- CdInAlO₄ (space group Imma): MACE-MPA-0 (machine-learned potential) lowest Γ-point phonon frequency excluding acoustic modes (imaginary reported as negative) 98.68 cm^-1
- barium indium niobate (space group P4/mmm), (001) plane strained biaxially by +2%: PBEsol lowest Γ-point phonon frequency excluding acoustic modes (imaginary reported as negative) -274.0 cm^-1
- FeTeSe (space group Pmn21), -0.75% uniaxial strain along [010]: PET-OMat-S (machine-learned potential) lowest Γ-point phonon frequency excluding acoustic modes (imaginary reported as negative) 114.2 cm^-1
- ScLaAl₂O₆ (space group P-3m1): PBEsol lowest Γ-point phonon frequency excluding acoustic modes (imaginary reported as negative) 106.7 cm^-1